First-principles data

According to r2SCAN, hexagonal Mn-Pd compound MnPd₅ (P-62m) has an elastic constant (C11) of 242 GPa, an elastic constant (C12) of 141 GPa, an elastic constant (C13) of 121 GPa, an elastic constant (C33) of 265 GPa and an elastic constant (C44) of 44.3 GPa.

At the r2SCAN level, orthorhombic Ag-Bi compound Ag₃Bi (Pmmn) shows an elastic constant (C44) of 6.3 GPa, an elastic constant (C55) of 25.9 GPa and an elastic constant (C66) of 25.0 GPa.

At the r2SCAN level, monoclinic Sr-Ca-Ag compound Sr₂Ca₃Ag₂ (C2/m) shows an elastic constant (C44) of 16.2 GPa, an elastic constant (C55) of 8.1 GPa, an elastic constant (C66) of 12.7 GPa, an elastic constant (C15) of -0.2 GPa, an elastic constant (C25) of -1.0 GPa and an elastic constant (C35) of 2.9 GPa.

According to r2SCAN, Li6O(PO4)Br (F-43m) has an elastic constant (C11) of 110 GPa, an elastic constant (C12) of 41.5 GPa and an elastic constant (C44) of 38.9 GPa.

According to r2SCAN, tetragonal Mg-Pd-Sn compound MgPd₆Sn (P4/mmm) has an elastic constant (C11) of 238 GPa, an elastic constant (C12) of 87.5 GPa, an elastic constant (C13) of 141 GPa, an elastic constant (C33) of 183 GPa, an elastic constant (C44) of 72.2 GPa and an elastic constant (C66) of 16.0 GPa.

According to r2SCAN, monoclinic Ti-Rh-Sn compound TiRhSn (Cm) has an elastic constant (C46) of -1.1 GPa.

According to r2SCAN, orthorhombic La-Ag compound LaAg (Cmcm) has an elastic constant (C44) of 10.5 GPa, an elastic constant (C55) of 20.6 GPa and an elastic constant (C66) of 3.2 GPa.

According to r2SCAN, monoclinic BaCuO₆Te₂ (C2/c) has an elastic constant (C46) of -7.3 GPa.

According to r²SCAN+rVV10, C8H10ClNO3 (P-1) has an elastic constant (C45) of 4.8 GPa, an elastic constant (C46) of -3.4 GPa and an elastic constant (C56) of -0.1 GPa.

According to r2SCAN, monoclinic H₆K₂O₁₀SeTe (C2/c) has an elastic constant (C44) of 19.1 GPa, an elastic constant (C55) of 20.5 GPa, an elastic constant (C66) of 6.2 GPa, an elastic constant (C15) of -3.2 GPa, an elastic constant (C25) of 6.9 GPa and an elastic constant (C35) of 4.2 GPa.

According to r2SCAN, orthorhombic yttrium fluoride YF₃ (Cmcm) has an elastic constant (C44) of 32.7 GPa, an elastic constant (C55) of 74.1 GPa and an elastic constant (C66) of 47.2 GPa.

At the r2SCAN level, hexagonal Sr-Pt-Ga compound SrPt₆Ga₄ (P-6m2) shows an elastic constant (C11) of 238 GPa, an elastic constant (C12) of 135 GPa, an elastic constant (C13) of 131 GPa, an elastic constant (C33) of 220 GPa and an elastic constant (C44) of 55.4 GPa.

According to r2SCAN, Sr2InGa7 (P-4m2) has an elastic constant (C11) of 80.6 GPa, an elastic constant (C12) of 51.1 GPa, an elastic constant (C13) of 29.8 GPa, an elastic constant (C33) of 119 GPa and an elastic constant (C66) of 32.2 GPa.

At the r2SCAN level, LaRhIn4 (Cmcm) shows an elastic constant (C11) of 128 GPa, an elastic constant (C12) of 40.9 GPa, an elastic constant (C13) of 66.8 GPa, an elastic constant (C22) of 125 GPa, an elastic constant (C23) of 56.2 GPa and an elastic constant (C33) of 100 GPa.

According to r²SCAN+rVV10, monoclinic yttrium manganese telluride YMnTe₃ (P2₁/m) has an elastic constant (C46) of 1.2 GPa.

According to r2SCAN, ZrTi2Ni3PdAs4 (Pm) has an elastic constant (C11) of 212 GPa, an elastic constant (C12) of 101 GPa, an elastic constant (C13) of 96.4 GPa, an elastic constant (C22) of 222 GPa, an elastic constant (C23) of 110 GPa and an elastic constant (C33) of 261 GPa.